First-principles data

Calculations on a C atom (bonded to O and 2 C; one of 2 alike) of intact adsorbed acetylacetone (enol) on monoclinic HfO2(001) hydroxylated to 7.6 bridged OH groups/nm² (areal coverage of 0.95 per square nanometer) with PBEsol ΔSCF on r²SCAN+rVV10 geometries (remark: its lab check passed, but had no case like this; at best metastable, as a reacted form is lower; less sure, as electrons probably drifted into a level that the hole pulls down) yield a BE(C 1s) relative to E_vac of the surface prior to adsorption (single-line experimental calibration) of 292.38 eV. With DFT (PBEsol), we obtain for the band of the skeletal bend at CH bonded to two C and Ir (mixed with the antisymmetric Ir-C stretch of CH bonded to two C and Ir; skeletal bend at Ir bonded to four C and O; the 4th highest in wavenumber of 4 such; one mode per cell) at the reacting site after the step O-H* + Ir(MeCp)(chd) → O-Ir(chd)* + MeCpH (chd = 1,3-cyclohexadiene) on OH-terminated α-cristobalite SiO2(101) with 4.9 single Si-OH groups per nm² (computational cell 1.6 nm² in area) (remark: not checked against measurements; the product may have lower forms) an IR intensity per cell with the field normal to the surface of 3.3 km/mol.